Simulation summary

With r2SCAN, we obtain for V_Br× in Cs2TeCl4Br2 [No. 139] (36 atoms per supercell) a net spin magnetization integrated over the cell of 1 μB and a maximum site-projected spin moment of 0.336 μB. With MACE-MPA-0 (machine-learned potential), we obtain for V_S× (next to 3 Ni and 1 S) in Ni3CuS8 [No. 148] (vs. pure elements, 24 atoms/cell) a defect formation energy of 0.59 eV. With r2SCAN, we obtain for a neutral Sc-on-Rh antisite (14-fold site) in Sc2VRh5B2 [P4/mbm] (40-atom cell) a maximum host-atom displacement of 0.161 angstrom. Calculations on a neutral C-on-Al antisite in Cr4InAlC2 [P-6m2] (32-atom cell, from the pure elements) with PBEsol yield a defect formation energy of 3.76 eV. Calculations on the (110) surface of Ta5W3 [No. 123] (4.6 Å slab) with PBEsol yield an electron work function of 4.68 eV. With r2SCAN+rVV10, we obtain for BiInMn2O6 [R3] a maximum site-projected spin moment of 4.010 μB. With TASK, we obtain for the (10-10) surface of InSbSe2 [No. 166] (9.6 Å slab) an electron affinity of 3.60 eV. Calculations on Zr3GeO8 [No. 215] with PBEsol yield a bulk elastic modulus of 233 GPa.